Crystal & Space group & Functional & Lowest optical phonon at the zone centre (negative if imaginary) [cm⁻¹] \\
\hline
Hf2TaVC4 & I4/mmm & PBEsol & 160.2 \\